Simulation summary

formula; symmetry; system; method; remark; result
In3GaSe4; Pm; sheet, 1 layer; HSE06@PBE; doubtful; ionization potential 6.37 eV
tetragonal Nb₄N₃; -; Li_Nb (5-fold site), site fraction 1/20; PBEsol; -; energy of substitution 0.38 eV
(010) Cs₂K₂OsO₄ surface; C2/m; slab thickness = 6.4 Å; PBEsol; -; E_vac − E_CBM 1.12 eV
Na2MnSnO4; P2/m; -; PBEsol; -; "mean density of states in a window of roughly ±0.4 eV centred on E_F 0.152 states/eV per atom; spin polarization around the Fermi energy 83.01 %; largest atomic spin magnetic moment 4.210 Bohr magnetons"
Zn₆S₂SeTe₃; Cm; -; r²SCAN; -; volume per atom 24.4 Å³ per atom
Rb₂Li₄SbBi; Pmm2; neutral Li_Sb, relative to the pure elements, supercell of 32 atoms; BEEF-vdW; doubtful: it includes the strain energy of another functional's geometry; E_f 3.77 eV
Ag₂ClF₂; Fddd; Br_Cl, site fraction 1/6; r²SCAN; -; energy of substitution 0.20 eV
half-Heusler TiPtGe; F-43m; Mg_Pt, site fraction 1/8; PBEsol+DMFT; -; "largest persistent d-electron local moment in the paramagnet 0.399 Bohr magnetons; highest instantaneous on-site magnetic moment of the d electrons 1.626 Bohr magnetons"
TiPt₂Al; P4/mmm; neutral V_Ti, relative to the pure elements, supercell of 32 atoms; HSE06; doubtful: it includes the strain energy of another functional's geometry; E_f 1.96 eV
CsK₂InBr₄; I4/mmm; -; r2SCAN-L; -; formation energy -1.69 eV per atom
Ba2AuCu; Amm2; (010) surface, 11.3 Å film; PBEsol; -; electron work function 2.83 eV
MoIr; -; (110) film, about 10 Å thick ({100} on the underlying cubic axes), with Rh for the outermost Ir; vdW-DF; -; mean density of states in a window of roughly ±0.2 eV centred on E_F 1.029 states/eV per atom
(001) Sr₂Pd₂In₃ surface; C2/m; slab thickness = 20.9 Å; r2SCAN+D3(BJ)-ATM; -; surface energy σ 1.02 J/m²
CaMnRhP₂; I-4m2; -; r²SCAN; -; "cell length a 3.954 Å; unit cell dimension c 9.865 Å"
Ti₃As; I-4; vanadium incorporated on the Ti sublattice (next to 2 As and 10 Ti), site fraction 1/24; r²SCAN; -; mean density of states in a window of roughly ±0.4 eV centred on E_F 0.783 states/eV per atom
HfWPd₂Si₂; Pmn2₁; -; optB86b-vdW; doubtful: it includes the strain energy of another functional's geometry; alloy formation enthalpy from the Pnma parent compounds WPdSi and HfPdSi -10.53 meV atom⁻¹
(10-10) LaPt₂Ga surface; P6₃/mmc; slab thickness = 15.2 Å; PBEsol; -; mean density of states in a window of roughly ±0.2 eV centred on E_F 0.503 states/eV per atom
MgCuAs; P6₃mc; -; HSE06; -; electron effective mass m* 0.03 m_0
In₅Se₆; C2/m; -; r2SCAN+SOC; -; mean density of states in a window of roughly ±0.4 eV centred on E_F 0.229 states/eV per atom
Sr₂Pd₃AgBi₄; P-4m2; neutral Oᵢ, supercell of 30 atoms; HSEsol; -; mean density of states in a window of roughly ±0.4 eV centred on E_F 0.354 states/eV per atom
Cu3Au-type PtCu₃; -; Ag_Pt, site fraction 1/8; PBEsol; -; energy of substitution 0.63 eV
InAl₅PAs₅; P1; neutral V_As (site 1 of 5), supercell of 36 atoms; r²SCAN; -; "total magnetic moment per cell 0.996 Bohr magnetons; largest atomic spin magnetic moment 0.073 Bohr magnetons"
Fe5Pt4Pd; P4/mmm; -; r²SCAN; -; bulk modulus K 206 GPa
(100) Cu₂AlBS₄ surface; I-4; slab thickness = 7.6 Å; r2SCAN+rVV10; -; surface energy σ 1.41 J/m²
(010) Al₃PAs₂ surface; Imm2; slab thickness = 17.9 Å; PBEsol; -; calculated minimum direct energy gap 1.420 eV
Rh₃GeBi₂; Cmc2₁; -; r²SCAN; -; mean density of states in a window of roughly ±0.4 eV centred on E_F 0.506 states/eV per atom
InB₃P₂As₂; Amm2; Se_As, site fraction 1/18; r²SCAN; -; "cell length a 3.510 Å; lattice constant b 7.188 Å; unit cell dimension c 10.29 Å; mean distance between the dopant and its 3 nearest neighbours 2.249 Å; relative change in volume per atom 0.253 %"
(100) Mg₄RhNi surface; I422; slab thickness = 6.2 Å; PBEsol; -; electron work function 3.47 eV
Zn2PBr; I-42d; neutral P-on-Br antisite, 32-atom cell; HISS; -; "calculated largest energy gap near the Fermi level 2.491 eV; calculated HOMO-LUMO gap 0.000 eV; largest atomic spin magnetic moment 0.548 Bohr magnetons"
Sc6ZnCd4Si; Amm2; -; N12; doubtful: it includes the strain energy of another functional's geometry; formation energy -0.33 eV per atom
Sc₄Au₃Sn; R-3m; Ge_Sn, site fraction 1/4; PBEsol; -; energy of substitution -0.30 eV
Zn₄S₃Te; Cm; Cl_S (site 5 of 6), site fraction 1/12; PBEsol; -; energy of substitution 1.43 eV